With r²SCAN, we obtain for Sn₂NiFeTa₂ (I4̄2d, no. 122) a m* of holes parallel to the (001) plane of 1.4 m_e and a hole effective mass along the c axis of 7.5 m_e.